crystal; symmetry; system; functional; remark; result
Pu2Ir3Rh3B4; P6/mmm; -; HSE06 hybrid DFT; -; "density of states within about 0.4 eV of the Fermi level 0.252 states/eV per atom; spin polarisation near the Fermi level 31.85 %; largest spin moment on one atom 4.969 μB"
Zr2Pt3PdSi4; P-4m2; neutral Pd vacancy, 40-atom cell; r2SCAN+SOC; doubtful: the average over energy may be far from the value at the Fermi level itself, and can even change the other way; density of states within about 0.4 eV of the Fermi level 0.332 states/eV per atom
ScNi2Zn; P4/mmm, no. 123; -; HSE06 hybrid DFT; -; density of states within about 0.4 eV of the Fermi level 0.260 states/eV per atom
cubic dititanium carbide; -; -; HISS; -; density of states within about 0.4 eV of the Fermi level 0.353 states/eV per atom
La2Sb; P4/nmm, no. 129; neutral vacant Sb site, supercell of 24 atoms; r2SCAN meta-GGA; -; density of states within about 0.4 eV of the Fermi level 1.189 states/eV per atom
Co3Pd; P4/mmm, no. 123; neutral O interstitial, supercell of 32 atoms; BEEF-vdW; -; "density of states within about 0.4 eV of the Fermi level 1.119 states/eV per atom; spin polarisation near the Fermi level -69.65 %; net spin moment of the cell 44.12 μB; largest spin moment on one atom 1.798 μB"
Hf8C3N2; C2/m, no. 12; -; r2SCAN+SOC; -; density of states within about 0.4 eV of the Fermi level 0.379 states/eV per atom
Ba2CuO3; Immm, no. 71; Nb at the Cu position, substituted fraction x = 1/5; r2SCAN+rVV10+SOC; -; density of states within about 0.4 eV of the Fermi level 0.156 states/eV per atom
TaMn3Ni12; P4/mmm, no. 123; -; optB88-vdW; -; "density of states within about 0.4 eV of the Fermi level 0.897 states/eV per atom; spin polarisation near the Fermi level 20.48 %; largest spin moment on one atom 3.253 μB"
La2MnZnN; P4/mmm, no. 123; neutral vacant La site, supercell of 30 atoms; r2SCAN meta-GGA; -; "density of states within about 0.4 eV of the Fermi level 0.591 states/eV per atom; net spin moment of the cell 0.000 μB; largest spin moment on one atom 3.198 μB"
Ti2PdN; R-3m, no. 166; neutral Ti-on-Pd antisite defect, supercell of 28 atoms; rev-vdW-DF2; doubtful: the average over energy may be far from the value at the Fermi level itself, and can even change the other way; density of states within about 0.4 eV of the Fermi level 0.716 states/eV per atom
ZrIn2Ga; P4/mmm; -; r2SCAN meta-GGA; -; density of states within about 0.4 eV of the Fermi level 0.407 states/eV per atom